DFT results

Crystal	Symmetry	Theory	Magnetic moment [μB/atom]
CdIn4I6	P4/mnc, tetragonal	HSEsol	0.00
Zr2Te5	Cmcm, orthorhombic	r2SCAN+rVV10	0.00
NiGa2Sb3	P2_1/m, monoclinic	r2SCAN+rVV10	0.00
Sr4Mn3O9	P321, trigonal	r2SCAN+U	0.00